Computed values

Compound	System	Method	Remark	Result
unfunctionalized AlN(101̄0)	ordered monolayer of the amine C6H7N (R-NH2 → RNH2*, R = phenyl), surface density 4.32 molecules per nm², 2 in each cell	optB88-vdW on rev-vdW-DF2 geometries	this kind of calculation missed its lab check; such changes were mostly too negative; protons moved, so the layer isn't quite the equation's product	change in work function on coating (the step in the vacuum level, with no band bending) -0.46 eV
clean Ni(111) single-crystal surface	ordered monolayer of the thiol C8H18S (R-SH → RS* + ½ H2, R = octyl), surface density 4.81 molecules per nm², 1 in each cell	r2SCAN+rVV10 on rev-vdW-DF2 geometries	this kind of calculation missed its lab check; such changes were mostly too negative	change in work function on coating -1.89 eV
uncoated rutile-phase SnO₂(110)	ordered monolayer of the thiol C11H22S (R-SH → RS* + H*, R = undec-10-enyl, H* on a surface anion), surface density 3.11 molecules per nm², 2 in each cell	optB88-vdW on rev-vdW-DF2 geometries	this kind of calculation missed its lab check; sensitive to the slab's thickness; such changes were mostly too negative	change in work function on coating (the step in the vacuum level, with no band bending) -1.21 eV
clean Cu(110) single-crystal surface	ordered monolayer of the phosphonic acid C6H7O3P (R-PO(OH)2 → RPO3H* + ½ H2, R = phenyl), surface density 3.19 molecules per nm², 2 in each cell	r2SCAN+rVV10 on rev-vdW-DF2 geometries	this kind of calculation missed its lab check; such changes were mostly too negative; a thicker slab binds a little more weakly	change in work function on coating -1.19 eV
clean Ag(111) single-crystal surface	ordered monolayer of the carboxylic acid C12H25NO2 (R-COOH → RCOO* + ½ H2, R = 11-aminoundecyl), surface density 5.56 molecules per nm², 2 in each cell	optB88-vdW on rev-vdW-DF2 geometries	this kind of calculation missed its lab check; such changes were mostly too negative; noisy by about 0.05 eV	change in work function on coating -0.68 eV
bare Nb(110)	ordered monolayer of the carboxylic acid C19H38O2 (R-COOH → RCOO* + ½ H2, R = octadecyl), 3.72 molecules per nm², 2 per cell	rev-vdW-DF2	this kind of calculation missed its lab check; such changes were mostly too negative; a carboxylate has bent over, and binds through its carbon too	change in work function on coating -1.03 eV
pristine (101) face of TiO₂ in the anatase structure	ordered monolayer of the phosphonic acid C11H26NO3P (R-PO(OH)2 → RPO3H* + H*, R = 11-aminoundecyl, H* on a surface anion), surface density 2.58 molecules per nm², 1 in each cell	optB88-vdW on rev-vdW-DF2 geometries	this kind of calculation missed its lab check; such changes were mostly too negative	change in work function on coating (the step in the vacuum level, with no band bending) -1.66 eV
bare monoclinic ZrO2(-111)	ordered monolayer of the phosphonic acid C6H6F9O3P (R-PO(OH)2 → RPO3H* + H*, R = 1H,1H,2H,2H-perfluorohexyl, H* on a surface anion), 2.25 molecules per nm², 1 per cell	r2SCAN+rVV10 on rev-vdW-DF2 geometries	this kind of calculation missed its lab check; such changes were mostly too negative; protons moved, so the layer isn't quite the equation's product	change in work function on coating (the step in the vacuum level, with no band bending) 0.25 eV